Simulation summary

## TiF₄ (titanium fluoride) in P2₁2₁2₁
r2SCAN+U+rVV10 results
magnetic moment per atom: 0.0 Bohr magnetons per atom

## MnF₂ (manganese fluoride) in Pa3̄
r2SCAN+U+rVV10 results
energy lowering from the trial's own spin structure to the most stable one found, whether collinear or non-collinear: 0.0 meV per magnetic atom
stabilisation energy of non-collinear magnetic order at fixed crystal structure: 0.0 meV per magnetic atom
energy lowering from the most stable collinear to a non-collinear spin structure: 0.0 meV per magnetic atom
energy lowering from the most stable planar or collinear to a non-coplanar spin structure: 0.0 meV per magnetic atom
energy of the FM state above the lowest magnetic order (collinear or noncollinear): 15 meV per magnetic atom
net magnetization after relaxing the spin orientations: 0.00 T